Simulation summary

H$_2$O* → OH* + H* on Ru(0001) with 1.3 2,4-dimethylpentadienyl ligands per nm² preadsorbed, 1.59 nm² cell, dmpd: 2,4-dimethylpentadienyl; optB88-vdW//rev-vdW-DF2 (remark: the same calculation in rev-vdW-DF2 missed its lab check on clean surfaces' barriers); intrinsic activation energy of the surface step, from the adsorbed reactant 0.70 eV; reverse reaction barrier with respect to separately adsorbed products 1.13 eV
hydroxylated α-Al2O3(0001), with 15.3 bridging OH per nm², band of the Al-O stretch of OH bonded to two Al and Hf (one mode per cell) at the reacting site before the step O-H* + O-Hf(OH)3* → (O)2Hf(OH)2* + H2O (earlier: HfCl4 binds at O-H and loses Cl as HCl, then H2O replaces the grafted group's Cl with OH, releasing HCl (three times)), 1.4 nm² cell; r²SCAN+rVV10 (remark: such values missed their lab check in r2SCAN+rVV10; less sure, as it couples to atoms that were held); harmonic vibrational frequency 658 1/cm